Calculations on the gas-phase abstraction by Cl from the cobalt complex Co(tmeda)Cl2, yielding Co(CH3N(CH3)CH2CHN(CH3)CH3)Cl2 and HCl (tmeda: tetramethylethylenediamine) with ωB97X-D3(BJ) yield a Cl-H distance (new bond, second product) of 1.28 Å, a Mayer bond order between the newly bonded Cl and H atoms in the second product of 0.99 and a charge on the chlorine centre in the second product by Hirshfeld partitioning of -0.13 e.